Computed values

formula  symmetry  system  theory  remark  result  measured
Re4S3Se5  P3m1  with the lattice vectors of W4S3Se5  rVV10  -  computed band gap 0.0 eV  -
IrRbS2  R3m  -  GW (G0W0 from r2SCAN)  -  computed band gap 2.1 eV  -
Ti2Ge  P4/nmm  -  vdW-DF2  -  volume 17 Å³/atom  -
TiNb2HfC4  P2/m  -  WC  -  density of states within about 0.2 eV of the Fermi level 0.321 states/eV per atom  -
Na2RbCs3As2  P3m1  -  SG4  -  shear modulus (Hill average) 7.23 GPa; Young's modulus (Hill average) 17.88 GPa; elastic constant C11 27.06 GPa; elastic constant C12 9.77 GPa; elastic constant C13 8.27 GPa  -
CoBa2SbO6  Fm-3m  -  r2SCAN-L  not the ground state  density of states within about 0.2 eV of the Fermi level 0.578 states/eV per atom; spin polarisation near the Fermi level -93.71 %; largest spin moment on one atom 2.870 μB  -
Sn3AgAu4  Pmm2  [001] axis strained uniaxially by +1%  PBEsol  -  lowest optical phonon at the zone centre (negative if imaginary) 24.87 cm⁻¹  -
AlCa3  Pm-3m  -  PBEsol  -  density 1.992 g/cm³; mean distance to the nearest neighbour 3.514 Å; lattice constant a 4.969 Å; mean distance from the Al site to its 12 nearest neighbours 3.514 Å  AlCa3 (amorphous): density = 1.8 g/cm³